We ran PBE0 on ScGaN2 (P3m1) (on the lattice of ScAlN2) and found that its computed lowest direct bandgap is 4.247 eV.
We ran PET-OMat-S (machine-learned potential) on hexagonal ordered W0.5Mo0.5Co3 (P-6m2) and found that its formation energy per atom is -0.1 eV/atom.
We ran SevenNet-l3i5 (machine-learned potential) on LuYNi4Si4 (C2/m) (+0.75% biaxial strain in the (001) plane) and found that its volume is 15 Å³/atom.
We ran SevenNet-0 (machine-learned potential) on CoPt2NiAl4 (Pm) (remark: without LO-TO splitting) and found that its top zone-centre optical mode is 339 1/cm.
When rhombohedral Au5Bi (R32) is calculated with PW91 (remark: without LO-TO splitting), the top zone-centre optical mode is 139 1/cm.
When rhombohedral LaBi2FeO6 (R3) is calculated with GGA-PBEsol, the volume is 15 Å³/atom.
When monoclinic AuAlCl2Br2 (Cm) is calculated with PBEsol+D3(BJ) (remark: doubtful: it includes the strain energy of another functional's geometry), the formation energy per atom is -0.9 eV/atom.
When monoclinic ordered MnPS1.5Se1.5 (Cm) is calculated with DFT-LDA, the magnetic moment per atom is 0.0 μB/atom.
We ran r²SCAN on hexagonal TaSiC2 (P63mc) (at a pressure of 9 GPa) and found that its total density of states (TDOS) at E_F is 0.326 states/eV per atom.
We ran GGA-PBEsol on tetragonal In2AlP3 (I-4m2) and found that its formation energy per atom is -0.3 eV/atom.
We ran GGA-PBEsol on a 2D form of ordered Sn0.5Ge0.5Bi2Te4 (isotropic in-plane strain of +2.4%) and found that its electron affinity (EA) is 4.7 eV.
We ran r²SCAN on In2GaN3 (P3m1) and found that its formation energy per atom is -0.2 eV/atom.
When orthorhombic HfSnO4 (Cmmm) is calculated with PET-OMat-S (machine-learned potential), the volume is 13 Å³/atom.
When 3C-SiC (F-43m) is calculated with SevenNet-l3i5+D3(BJ) (machine-learned potential), the relative total energy (R3m phase taken as zero) is -1.39 meV per atom.
We ran GFN1-xTB (tight binding) on orthorhombic ordered Zr0.5Ti1.5VN3 (Pmm2) and found that its volume is 9 Å³/atom.
We ran GGA-PBEsol on rhombohedral AgSn2As2 (R-3m) (remark: without LO-TO splitting) and found that its top zone-centre optical mode is 166 1/cm.
When SnZnO2 (Pm) (at 2 GPa) is calculated with rev-vdW-DF2, the length of lattice vector a is 4.323 Å, the b-axis lattice constant is 3.298 Å, the lattice parameter c is 5.130 Å, the D_calc is 5.380 g cm⁻³, the average nearest-neighbor distance is 1.961 Å and the shortest O nearest-neighbour distance is 1.912 Å.
We ran MACE-MPA-0 (machine-learned potential) on Ti6GaPb (Pm-3) and found that its aggregate compressional wave velocity V_P is 4.852 km/s, its transverse elastic wave velocity in the polycrystal is 2.451 km/s and its elastic Debye temperature θ_D is 315.9 K.
We ran r²SCAN+rVV10 on monoclinic ordered Zr0.25Ti0.75Si0.75Ge0.25 (Pm) (biaxial ε_∥ = -2.4%, (001) plane) and found that its density of electronic states g(E) within roughly 0.2 eV on either side of the Fermi level is 0.289 states/eV per atom.
We ran GGA-PBEsol on tetragonal Sr2SnTiO6 (P4/mmm) and found that its formation energy per atom is -2.8 eV/atom.
When InGaAsSb (Pmm2) is calculated with GGA-PBEsol, the length of lattice vector a is 4.286 Å, the b-axis lattice constant is 4.323 Å, the lattice parameter c is 6.130 Å, the D_calc is 5.574 g cm⁻³ and the average nearest-neighbor distance is 2.582 Å.
We ran GGA-PBEsol on rhombohedral Li2Ni3SbO8 (R-3m) (biaxial ε_∥ = +4.5%, (0001) plane) and found that its magnetic moment per atom is 0.2 μB/atom.
We ran rVV10 on trigonal Ge2SbAlTe5 (P3m1) (at a pressure of 6 GPa) and found that its volume is 27 Å³/atom.
When monoclinic ordered BeZn0.5Cd0.5O2 (Pm) (under uniaxial strain of -0.5% in the [100] direction) is calculated with GGA-PBE (remark: doubtful), the m_h* (harmonic average over directions) is 0.993 m₀.
We ran HSE06@PBE on SnGeO4 (Cmmm) (+0.8% uniaxial strain along [100]) and found that its computed lowest direct bandgap is 2.290 eV.
When rhombohedral Ti7CN6 (R-3m) (under uniaxial strain of -1.2% in the [1-100] direction) is calculated with PET-MAD-S 1.6 (machine-learned potential), the volume is 10 Å³/atom.
We ran LAK on rhombohedral TiNb6N7 (R-3m) and found that its volume is 11 Å³/atom.
When rhombohedral TaMo (R-3m) (biaxial ε_∥ = +3%, (0001) plane) is calculated with r²SCAN, the computed E_gap is 0.0 eV.
We ran GFN1-xTB (tight binding) on orthorhombic AlB3As4 (Pmm2) (at a pressure of 1.5 GPa) and found that its lowest q = 0 optical phonon frequency ν_opt (minus sign if imaginary) is -309.0 1/cm.
We ran GGA-PBEsol on trigonal GaAl5P3As3 (P3m1) and found that its C13 is 39.50 GPa, its C33 is 160.0 GPa, its C44 is 33.82 GPa, its polycrystalline Poisson's ratio ν (Hill average) is 0.275, its Vickers hardness (empirical model) is 6.303 GPa and its aggregate compressional wave velocity V_P is 6.341 km/s.
When WMoC2 (Pmm2) (-1.6% uniaxial strain along [010]) is calculated with GGA-PBE, the volume is 10 Å³/atom.
We ran GGA-PBE on tetragonal MgIn (P4/mmm) (biaxial ε_∥ = -2%, (110) plane) and found that its density of electronic states g(E) within roughly 0.2 eV on either side of the Fermi level is 0.405 states/eV per atom, its average v_F is 12.67 10⁵ m/s and its average of the two in-plane principal stresses (tension taken as positive) is -1.497 GPa.